First-principles data

Ta2Nb4AsP5 (Cm), neutral As-on-P antisite (site 2 of 5), 36-atom cell, from the pure elements | DFT-PBEsol | defect formation energy: 0.85 eV
PbSnSTe (R3m), neutral Sn vacancy, 28-atom cell, from the pure elements | DFT-PBE | defect formation energy: 1.37 eV
InAl2Sb3 (P1), neutral Al-on-In antisite (site 2 of 2), 24-atom cell, from the pure elements | DFT (LDA) (remark: doubtful: it includes the strain energy of another functional's geometry) | defect formation energy: -0.01 eV
TiSn3S7Te (R3m), neutral sulfur-site vacancy (site 3 of 3), vs. pure elements, 24 atoms/cell | DFT-PBEsol (remark: doubtful: it includes the strain energy of another functional's geometry) | defect formation energy: 1.14 eV
argutite (GeO2), neutral oxygen-site vacancy, Ge-rich environment, 24 atoms per supercell | SevenNet-0+D3(BJ) (machine-learned potential) | defect formation energy: 2.42 eV
ordered Mg0.75Zn0.25O (Pm), neutral oxygen-site vacancy (site 3 of 4), vs. pure elements, 32 atoms/cell | MACE-MPA-0 (machine-learned potential) | defect formation energy: 6.76 eV
YSc2N3 (C2/m), neutral Sc vacancy (site 1 of 3), 24-atom cell, from the pure elements | WC (remark: doubtful: it includes the strain energy of another functional's geometry) | defect formation energy: 10.49 eV
Be3CS (P3m1), neutral interstitial oxygen atom, biaxial ε_∥ = -1.2%, (0001) plane in the ordered lattice's basis, cell size 35 atoms, μ_i at pure-element values | PBE+D3 (remark: doubtful: it includes the strain energy of another functional's geometry) | defect formation energy: -1.84 eV